compound	case	theory	remark	log10 of the net rate per site in s⁻¹, ignoring competing reactions (150 °C)	log10 of the net rate per site in s⁻¹, ignoring competing reactions (250 °C)	log10 of the net rate per site in s⁻¹, ignoring competing reactions (350 °C)
amorphous HfO2 with 6.7 OH/nm²	reaction [C6H6N]* + LaCp3 → C5H5* + [C6H6N]La(C5H5)2 (LaCp3 = tris(cyclopentadienyl)lanthanum) at a full inhibitor layer of aniline (bound by aniline + OH* → C6H6N* + H2O; 4.2 per nm²), 1.19 nm² supercell, gas pressure 10 Pa	transition-state theory on HSE06-D3(BJ)//r²SCAN+rVV10	not checked against measurements; from a constrained structure, not a true saddle; one patch of a glass that a learned potential made; the constraint may raise the top; with estimated vibrations	-19.9	-16.5	-14.1